{"compound": "Cu3TeS3Cl", "space_group": "R3m", "system": "neutral Te vacancy, 32-atom cell, from the pure elements", "method": "DFT-PBE", "E_f [eV]": 1.55}
{"compound": "Ta4N4SeS3", "space_group": "I4mm", "system": "neutral S vacancy (next to 4 N, 4 S and 5 Ta), 24-atom cell, from the pure elements", "method": "PET-MAD-S 1.6 (machine-learned potential)", "E_f [eV]": 0.96}
{"compound": "Pb2SnTiO6", "space_group": "P4mm", "system": "neutral Sn antisite on the Ti site (Sn(Ti)), 40 atoms per supercell, pure elements as reference", "method": "PET-OMAD-S (machine-learned potential)", "E_f [eV]": 4.90}
{"compound": "Ru3CoAl6", "space_group": "P3m1", "system": "neutral Al vacancy (V(Al)) (site 2 of 6), 30 atoms per supercell, pure elements as reference", "method": "DFT-PBEsol", "E_f [eV]": 3.47}
{"compound": "Pb3S2Se", "space_group": "I4/mmm", "system": "neutral Pb vacancy (V(Pb)) (next to 5 S and 1 Se), 30 atoms per supercell, pure elements as reference", "method": "PET-OMat-S (machine-learned potential)", "E_f [eV]": 1.85}
{"compound": "Al4Sb3As", "space_group": "P-43m", "system": "neutral Sb antisite on the Al site (Sb(Al)), 32 atoms per supercell, pure elements as reference", "method": "DFT (LDA)", "remark": "doubtful: it includes the strain energy of another functional's geometry", "E_f [eV]": 1.57}
{"compound": "Ge3Si3N8", "space_group": "R3", "system": "neutral Ge vacancy (V(Ge)), 28 atoms per supercell, pure elements as reference", "method": "DFT-PBE", "remark": "doubtful: it includes the strain energy of another functional's geometry", "E_f [eV]": 7.15}
{"compound": "Ga8Se7S", "space_group": "P3m1", "system": "neutral Se interstitial (Se(i)), 48 atoms per supercell, pure elements as reference", "method": "PBE+D3(BJ)", "E_f [eV]": 1.63}
{"compound": "Sc2Ge2Te5", "space_group": "P-3m1", "system": "neutral Sc vacancy (V(Sc)), 36 atoms per supercell, pure elements as reference", "method": "MACE-MPA-0 (machine-learned potential)", "remark": "doubtful: it includes the strain energy of another functional's geometry", "E_f [eV]": 3.62}
{"compound": "InGa5As2Sb4", "space_group": "P1", "system": "neutral Sb vacancy (V(Sb)) (site 3 of 4), 24 atoms per supercell, pure elements as reference", "method": "DFT-PBE", "remark": "doubtful", "E_f [eV]": 1.82}
{"compound": "trigonal Te", "space_group": "P3221", "system": "neutral O interstitial, 27-atom cell, from the pure elements", "method": "PBE+D4", "remark": "doubtful", "E_f [eV]": -0.44}
{"compound": "Ga2AlAs3", "space_group": "Imm2", "system": "neutral As antisite on the Ga site (As(Ga)), 30 atoms per supercell, pure elements as reference", "method": "PBEsol+D3(BJ)", "remark": "doubtful: it includes the strain energy of another functional's geometry", "E_f [eV]": 1.97}
{"compound": "W2B", "space_group": "I4/mcm", "system": "neutral H interstitial, 24-atom cell, W-rich", "method": "MACE-MPA-0 (machine-learned potential)", "E_f [eV]": 0.52}
{"compound": "tetragonal silicon disulfide", "space_group": "I-42d", "system": "neutral Si vacancy (V(Si)), 24-site supercell, μ_Si at the Si-rich limit", "method": "DFT-PBE", "E_f [eV]": 4.61}
{"compound": "Bi4S3Te3", "space_group": "P1", "system": "neutral Te vacancy (V(Te)) (next to 6 Bi), 30 atoms per supercell, pure elements as reference", "method": "DFT (LDA)", "remark": "doubtful: it includes the strain energy of another functional's geometry", "E_f [eV]": 1.54}
{"compound": "In2Al2PAs3", "space_group": "R3m", "system": "neutral P antisite on the Al site (P(Al)) (next to 1 As and 3 P), 32 atoms per supercell, pure elements as reference", "method": "PET-OMat-S (machine-learned potential)", "E_f [eV]": 2.41}
{"compound": "ZrTiSi4", "space_group": "Amm2", "system": "neutral Zr vacancy (V(Zr)), 30 atoms per supercell, pure elements as reference", "method": "DFT-PBEsol", "E_f [eV]": 3.74}
{"compound": "Ba2ZrSnO6", "space_group": "P4/mmm", "system": "neutral O vacancy (V(O)) (next to 2 Sn), 30 atoms per supercell, pure elements as reference", "method": "DFT-PBE", "remark": "doubtful: it includes the strain energy of another functional's geometry", "E_f [eV]": 3.97}
{"compound": "CdZn5Se5Te", "space_group": "Cm", "system": "neutral Te-on-Zn antisite (site 2 of 5), 36-atom cell, from the pure elements", "method": "DFT (LDA)", "remark": "doubtful: it includes the strain energy of another functional's geometry", "E_f [eV]": 2.76}
{"compound": "CsO2", "space_group": "I4/mmm", "system": "neutral Cs vacancy, under -2% of biaxial strain in the (001) plane, 24-atom cell, Cs-rich", "method": "DFT (LDA)", "remark": "doubtful: it includes the strain energy of another functional's geometry", "E_f [eV]": 3.93}
{"compound": "In5P2AsSb2", "space_group": "P1", "system": "neutral As interstitial (As(i)), 30 atoms per supercell, pure elements as reference", "method": "DFT-PBE", "remark": "doubtful: it includes the strain energy of another functional's geometry", "E_f [eV]": 2.32}
{"compound": "SnSi4C5", "space_group": "I-4m2", "system": "neutral C vacancy (site 1 of 3), 50-atom cell, from the pure elements", "method": "DFT (r2SCAN)", "E_f [eV]": 4.93}
{"compound": "In2GaAlP4", "space_group": "I-4", "system": "neutral Al vacancy (V(Al)), 32 atoms per supercell, pure elements as reference", "method": "r²SCAN+D3(BJ)", "remark": "doubtful: it includes the strain energy of another functional's geometry", "E_f [eV]": 5.52}
{"compound": "PdPtTe2", "space_group": "P-3m1", "system": "neutral Te antisite on the Pt site (Te(Pt)), 36 atoms per supercell, pure elements as reference", "method": "DFT-PBEsol", "E_f [eV]": 1.87}
{"compound": "InAl2N3", "space_group": "P3m1", "system": "neutral N vacancy (V(N)) (site 3 of 6), 36 atoms per supercell, pure elements as reference", "method": "DFT-PBE", "remark": "doubtful: it includes the strain energy of another functional's geometry", "E_f [eV]": 0.30}
{"compound": "InGa2As2Sb", "space_group": "P3m1", "system": "neutral In-on-As antisite (next to 1 Ga and 3 In), 24-atom cell, from the pure elements", "method": "PBE+D3(BJ)", "remark": "doubtful: it includes the strain energy of another functional's geometry", "E_f [eV]": 1.93}
{"compound": "Li2TaNbO6", "space_group": "R3", "system": "neutral O interstitial (O(i)), 40 atoms per supercell, pure elements as reference", "method": "MACE-MPA-0 (machine-learned potential)", "E_f [eV]": 1.69}
{"compound": "C54 TiSi2", "space_group": "Fddd", "system": "neutral B interstitial, 36-atom cell, Si-rich", "method": "optB86b-vdW", "remark": "doubtful: it includes the strain energy of another functional's geometry", "E_f [eV]": 0.83}
{"compound": "ScInAl2N4", "space_group": "P3m1", "system": "neutral Sc vacancy, 32-atom cell, from the pure elements", "method": "DFT (r2SCAN)", "E_f [eV]": 9.69}
{"compound": "Pd2Si (palladium silicide)", "space_group": "Pnma", "system": "neutral Si vacancy (V(Si)), 24-site supercell, μ_Pd at the Pd-rich limit", "method": "PET-OMat-S (machine-learned potential)", "E_f [eV]": -0.13}
{"compound": "SiGe7", "space_group": "P-42m", "system": "neutral Ge antisite on the Si site (Ge(Si)), in-plane strain: -1.5% biaxial, plane: (001), cell size: 32 atoms, μ_Ge at the Ge-rich limit", "method": "SevenNet-0 (machine-learned potential)", "E_f [eV]": 0.03}
{"compound": "6H-zinc sulfide", "system": "neutral S vacancy (V(S)) (site 1 of 3), 36-site supercell, μ_Zn at the Zn-rich limit", "method": "SevenNet-l3i5 (machine-learned potential)", "E_f [eV]": 2.29}